1. ordered Sn0.2Si0.1Ge0.7 [Cm, No. 8]: GFN1-xTB (tight binding) excess enthalpy over a mechanical mixture of C2/m SnGe4 and C2/m SnSi4 -25.76 meV atom⁻¹